{"compound": "Ni3Bi2S2", "space_group": "C2/m", "method": "r²SCAN", "net magnetic moment μ [μB per atom]": 0.00}
{"compound": "InLiMg₄Sn", "space_group": "P4/mmm", "method": "GGA-PBEsol", "net magnetic moment μ [μB per atom]": 0.00}
{"compound": "Sc3Be4Si2B2", "space_group": "I4/mmm", "method": "GGA-PBEsol", "net magnetic moment μ [μB per atom]": 0.00}
{"compound": "BaGeP₂S₆", "space_group": "Pc", "method": "r2SCAN+rVV10", "net magnetic moment μ [μB per atom]": 0.00}
{"compound": "Pd3Pb2S2", "space_group": "R-3m", "method": "r²SCAN", "net magnetic moment μ [μB per atom]": 0.00}
{"compound": "Na3LiTi2O6", "space_group": "C2/m", "method": "HSE", "net magnetic moment μ [μB per atom]": 0.00}
{"compound": "La₂O₄TeTh", "space_group": "P4/mmm", "method": "r²SCAN", "net magnetic moment μ [μB per atom]": 0.00}
{"compound": "gallium arsenate", "space_group": "Cmcm", "method": "HSE", "net magnetic moment μ [μB per atom]": 0.00}
{"compound": "ZnSb2", "space_group": "Pna21", "method": "r2SCAN+rVV10", "net magnetic moment μ [μB per atom]": 0.00}
{"compound": "NaAuO2", "space_group": "C2/m", "method": "HSE", "net magnetic moment μ [μB per atom]": 0.00}
{"compound": "CuLiSn", "space_group": "F4̄3m", "method": "GGA-PBEsol", "net magnetic moment μ [μB per atom]": 0.00}
{"compound": "GeNaNbO₅", "space_group": "Cc", "method": "r²SCAN", "net magnetic moment μ [μB per atom]": 0.00}
{"compound": "Nb₄ZnZr₃", "space_group": "P4/mmm", "method": "r²SCAN", "net magnetic moment μ [μB per atom]": 0.00}
{"compound": "Rh₉Y₂Zn₈", "space_group": "R3̄m", "method": "r²SCAN", "net magnetic moment μ [μB per atom]": 0.00}
{"compound": "lithium triniobate", "space_group": "P6̄2m", "method": "HSE", "net magnetic moment μ [μB per atom]": 0.00}
{"compound": "Zn3PoBr4", "space_group": "P1", "method": "r2SCAN+rVV10", "net magnetic moment μ [μB per atom]": 0.00}